Crystal, Symmetry, System, Theory, Remark, Result
dissociative electron capture by gaseous GeFI to give GeI + F⁻, -, -, B2GP-PLYP-D3(BJ)//ωB97X-D3(BJ), not checked against measurements, thermodynamic energy threshold E_thr at 0 K 1.89 eV
splitting of surface-bound SiH into adsorbed hydrogen and silicon atoms on Mo(110), -, -, r2SCAN+rVV10//rev-vdW-DF2, not checked against measurements, ΔE_rxn (species adsorbed separately) -0.38 eV
amorphous InGaZnO4 of low density (4.75 g/cm³), -, "In atom (neighbours O at 2.08, 2.12, 2.19, 2.28, 2.37 and 2.37 Å; nearest metal Zn at 3.13 Å; 2.61 Å from the defect) at interstitial H (charge +1; as a hydroxyl; nearest metals In at 2.6 Å, In at 2.6 Å, Zn at 2.8 Å, In at 2.8 Å and Zn at 3.0 Å)", LAK on r2SCAN geometries, "such values missed their lab check, which had only other elements; a learned potential made the glass", nuclear quadrupole interaction constant C_Q(¹¹⁵In) -280 MHz; EFG asymmetry parameter η 0.42
single Mg-for-Ni substitution 0.2 Å under the mixed Al–Ni termination of NiAl(110), -, structural relaxation displaces magnesium from the site, rev-vdW-DF2, -, vertical offset of Mg above the highest atoms of the clean substrate 1.01 Å; distance of Mg from the ideal lattice position 1.21 Å; distance from the magnesium atom to its nearest aluminum neighbor 2.79 Å; distance from the magnesium atom to its nearest nickel neighbor 3.02 Å; q_Bader(Mg) 1.23 e; maximum host-atom displacement 0.13 Å
amorphous gallium zinc oxide with an atomic Ga:Zn ratio of 2:1, -, "Zn atom (neighbours O at 1.93, 1.94 and 2.03 Å; nearest metal Ga at 2.64 Å; 3.05 Å from the defect) at an O vacancy holding one H (charge 0; as H on metal; the missing O was bonded to 2 Ga and 1 Zn; nearest metals Ga at 1.9 Å, Ga at 2.0 Å, Zn at 2.1 Å, Ga at 2.6 Å and Zn at 3.1 Å)", LAK on r2SCAN geometries, not checked against measurements; a learned potential made the glass; the isotropic part lacks core polarization; this form is never the stable one in HSE06, a_iso(⁶⁷Zn) 172 MHz; smallest-magnitude principal component of the zinc-67 hyperfine interaction 160 MHz; principal value of A(⁶⁷Zn) with the second-largest magnitude 164 MHz; principal ⁶⁷Zn HFCC (largest in magnitude) 192 MHz
amorphous In-Ga-Zn oxide (In:Ga:Zn = 2:1:1), -, "O atom (bonded to 1 In and 2 Ga; 1.97 Å from the defect) at interstitial H (charge -1; as a hydroxyl; nearest metals Zn at 2.5 Å, Zn at 2.6 Å, Ga at 2.7 Å, In at 2.8 Å and Ga at 3.0 Å)", HSE06 on r2SCAN geometries, "such values missed their lab check; a learned potential made the glass; the structure isn't a minimum in HSE06; metals trap two of the electrons, and in HSE06 such forms are almost never as stable as charge +1; includes a lasting rearrangement of the glass", ¹⁷O quadrupole coupling constant (C_Q) 4.53 MHz
hydroxylated m-ZrO2(-111) slab carrying 4.5 bridging OH per nm², -, "reaction Hf(OtBu)4 → Hf(OtBu)3* + OtBu* (Hf(OtBu)4 = tetrakis(tert-butoxo)hafnium), 1.33 nm² of surface per supercell", optB88-vdW//r2SCAN+rVV10, r2SCAN+rVV10 missed its lab check on barriers; a lower path may exist; crowded by its periodic images; the saddle may be that of another motion, transition-state energy relative to the separated reactants -1.60 eV
self-diffusion along the Σ9 (114) symmetric [1-10] tilt boundary of an fcc Ir bicrystal, -, -, RPBE, the same calculation in r2SCAN missed its lab check, iridium vacancy migration barrier in the [1-10] direction 0.96 eV; iridium vacancy migration barrier in the [22-1] direction 1.76 eV; Ir self-interstitial migration energy along [1-10] 0.50 eV; Ir self-interstitial migration energy along [22-1] 2.90 eV
Ba2Mg3Si4, C2/m, "r2SCAN structure, axes b < a < c", HSE06 hybrid DFT, -, ⟨vF⟩ 4.15 ×10⁵ m/s
"dissociative electron ionisation of an isolated CFClBr molecule giving neutral CFBr, Cl⁺ and 2 outgoing electrons", -, -, B2GP-PLYP-D3(BJ)//ωB97X-D3(BJ), not checked against measurements, thermodynamic energy threshold E_thr at 0 K 15.50 eV
intermetallic CoAl, No. 221, "shear displacement of 1/2[1-11] across the (110) slip plane, 2% biaxial compressive strain in the plane", LDA on r2SCAN geometries, not checked against measurements, unstable SFE with both in-plane and out-of-plane relaxation 1332 mJ/m²
"SiOCH, modeled as methylated amorphous SiO2 with 2.8 Si-CH3 and 1.4 OH per nm²", -, "reaction O-H* + HfCp(NMe2)3 → O-Hf(C5H5)(NMe2)2* + HNMe2 (HfCp(NMe2)3 = (cyclopentadienyl)tris(dimethylamido)hafnium), 1.45 nm² of surface per supercell", r2SCAN+rVV10, one patch of a glass that a learned potential made; the slab may have a lower form, Bader partial charge on the reacting O atom in the transition-state structure -1.55 e; Bader partial charge on the reacting H atom in the transition-state structure 0.60 e; Bader partial charge on the reacting Hf atom in the transition-state structure 2.35 e; Bader partial charge on the reacting N atom in the transition-state structure -1.25 e